Compound, System, Method, Remark, Result
bilayer of α-In2Se3-type Al2Te3 (fourfold side down) midway between AbBcA BaAcB and AbBcA CbBaC stacking, "anion positions in capital letters, lowest atomic plane first", r²SCAN+rVV10, "not checked against measurements; rough, as the gap is nearly or fully closed", energy relative to AbBcA BaAcB stacking 18.49 meV per unit cell; interlayer spacing between the facing atomic planes 3.704 Å; electrostatic potential step (vacuum above minus below) -2522.2 mV
a bilayer of α-In2Se3-type Al2Se3 (fourfold side down) in AbBcA AcCbA stacking, "sites lettered from the bottom, anions in capitals", optB86b-vdW, "not checked against measurements; rough, as the gap is nearly or fully closed; sensitive to the choice of valence shells", energy relative to AbBcA BaAcB stacking 73.00 meV per unit cell; interlayer spacing between the facing atomic planes 3.874 Å